Within PBEsol with the coupling to phonons, cubic Bi4 Lu3 Sc1 (space group Pm-3m) is found to have a Sommerfeld constant γ of 3.58 mJ/(mol K²).
tetragonal Au1 Si1 Th1 (space group I4₁md) was studied in PBEsol with the coupling to phonons, where its Sommerfeld constant γ equals 9.23 mJ/(mol K²).
hexagonal Al1 Ba2 Si3 (space group P-6m2) was studied in PBEsol with the coupling to phonons, where its Sommerfeld constant γ equals 12.42 mJ/(mol K²).
tetragonal Ba1 Ga2 In2 (space group I4/mmm) was studied in PBEsol with the coupling to phonons, where its Sommerfeld constant γ equals 2.87 mJ/(mol K²).
perovskite-type ScRh₃B was studied in PBEsol with the coupling to phonons, where its Sommerfeld constant γ equals 10.33 mJ/(mol K²).
Within PBEsol with the coupling to phonons, rhombohedral K1 Sb2 Sn2 (space group R-3m) is found to have a Sommerfeld constant γ of 12.31 mJ/(mol K²).
trigonal B1 Nb1 S1 (space group P-3m1) was studied in PBEsol with the coupling to phonons, where its Sommerfeld constant γ equals 2.55 mJ/(mol K²).
Within PBEsol with the coupling to phonons, RaPd2Cd2 (space group I4/mmm) is found to have a Sommerfeld constant γ of 5.21 mJ/(mol K²).
Within PBEsol with the coupling to phonons, orthorhombic Al3 In1 La4 (space group Amm2) is found to have a Sommerfeld constant γ of 9.36 mJ/(mol K²).
Within PBEsol with the coupling to phonons, YMg₂ Laves phase is found to have a Sommerfeld constant γ of 11.56 mJ/(mol K²).
Within PBEsol with the coupling to phonons, rhombohedral C1 N3 Zr4 (space group R-3m) is found to have a Sommerfeld constant γ of 8.64 mJ/(mol K²).
cubic Pt1 Tc1 Ti2 (space group Fm-3m) was studied in PBEsol with the coupling to phonons, where its Sommerfeld constant γ equals 11.99 mJ/(mol K²).
tetragonal As1 Pt3 Sr1 (space group P4mm) was studied in PBEsol with the coupling to phonons, where its Sommerfeld constant γ equals 18.46 mJ/(mol K²).
Within PBEsol with the coupling to phonons, orthorhombic Ca1 Sn1 (space group Cmcm) is found to have a Sommerfeld constant γ of 3.81 mJ/(mol K²).
Within PBEsol with the coupling to phonons, cubic H1 In1 Zr3 (space group Pm-3m) is found to have a Sommerfeld constant γ of 14.86 mJ/(mol K²).
Within PBEsol with the coupling to phonons, tetragonal Hg1 Th1 (space group P4/mmm) is found to have a Sommerfeld constant γ of 5.79 mJ/(mol K²).
Within PBEsol with the coupling to phonons, cubic Laves phase CaRh₂ is found to have a Sommerfeld constant γ of 25.04 mJ/(mol K²).
tetragonal As1 Pd5 Sn1 (space group P4/mmm) was studied in PBEsol with the coupling to phonons, where its Sommerfeld constant γ equals 9.78 mJ/(mol K²).
Within PBEsol with the coupling to phonons, Y2MgTlPb2 (space group Immm) is found to have a Sommerfeld constant γ of 8.70 mJ/(mol K²).
Within PBEsol with the coupling to phonons, CaZrAl4 (space group R-3m) is found to have a Sommerfeld constant γ of 10.10 mJ/(mol K²).
Within PBEsol with the coupling to phonons, Ti6CO2 (space group P-31m) is found to have a Sommerfeld constant γ of 34.60 mJ/(mol K²).
Within PBEsol with the coupling to phonons, La6ScTl (space group Fm-3m) is found to have a Sommerfeld constant γ of 32.40 mJ/(mol K²).
NaPo (space group P63/mmc) was studied in PBEsol with the coupling to phonons, where its Sommerfeld constant γ equals 4.35 mJ/(mol K²).
Within PBEsol with the coupling to phonons, cubic Bi1 La1 Rh1 (space group F-43m) is found to have a Sommerfeld constant γ of 50.37 mJ/(mol K²).